Computed values

RuOF4 adsorbed on Ru(0001) already carrying 4.9 C2H5 adsorbates per square nanometre (slab cell with a surface area of 1.02 nm²) was studied in rev-vdW-DF2 (remark: the layer has a lower arrangement that the search missed; the search may have missed a lower arrangement of the layer), where its shortest adsorbate-surface Ru-Ru bond length equals 2.43 angstrom, its shortest adsorbate-to-substrate F–Ru bond distance equals 2.12 angstrom, its shortest adsorbate-to-substrate O–Ru bond distance equals 2.01 angstrom, its maximum Ru–F bond distance in the adsorbate equals 2.08 angstrom and its d(Ru–O) in the adsorbate equals 2.14 angstrom.
adsorbed Ru(CO)4 on Al-terminated RuAl(100) carrying 22.3 pre-adsorbed Ru per nm² (slab cell with a surface area of 1.07 nm²) was studied in rev-vdW-DF2 (remark: the program warned about an electronic state; the layer rearranges into a lower form than its reference; it may split as it lands; the layer has a lower arrangement that the search missed; the layer is metastable), where its shortest adsorbate-surface Ru-Ru bond length equals 2.70 angstrom, its shortest adsorbate-to-substrate C–Ru bond distance equals 2.00 angstrom, its shortest adsorbate-to-substrate O–Ru bond distance equals 2.17 angstrom, its maximum Ru–C bond distance in the adsorbate equals 2.03 angstrom and its maximum C–O bond distance in the adsorbate equals 1.29 angstrom.